Computed values

Formula  Space group  Case  Functional  Remark  Result
CoSi2  Fm-3m, No. 225  randomly distributed C interstitials, 12.1 per 100 lattice sites, begun on the site that a DFT search chose, begun with parallel moments  DFT-PBEsol  the interstitials may not be on their most stable site; many defects may have changed form on relaxing; some light atoms bonded to each other; not fully relaxed  r.m.s. atomic displacement √⟨u²⟩ relative to the lattice sites 0.33 Å; greatest principal strain in any simulation cell with respect to the perfect crystal of equal volume, uncertain by ≤2 points 2.2 %; average interstitial–Si coordination number 2.5; average interstitial–Co coordination number 2
Rh  Fm-3m, No. 225  Ag randomly substituted for Rh, concentration of 12.0 per 100 host sites  DFT-PBEsol  -  r.m.s. atomic displacement √⟨u²⟩ relative to the lattice sites 0.05 Å; greatest principal strain in any simulation cell with respect to the perfect crystal of equal volume, uncertain by ≤2 points 0.1 %
NiSi  Pnma  randomly placed F atoms on Si sites, 6.2 per 100 lattice sites, or 12% of the Si sites  DFT-PBEsol  many defects may have changed form on relaxing; a cell changed shape, which a film might not allow  r.m.s. atomic displacement √⟨u²⟩ relative to the lattice sites 0.19 Å; greatest principal strain in any simulation cell with respect to the perfect crystal of equal volume, uncertain by ≤2 points 5.2 %
Co  P63/mmc, No. 194  randomly distributed B interstitials, defect-to-lattice-site ratio 6.2:100, initial spin moments aligned parallel  DFT-PBEsol  many defects may have changed form on relaxing; not fully relaxed  r.m.s. atomic displacement √⟨u²⟩ relative to the lattice sites 0.19 Å; greatest principal strain in any simulation cell with respect to the perfect crystal of equal volume, uncertain by ≤2 points 1.2 %; average interstitial–Co coordination number 6.5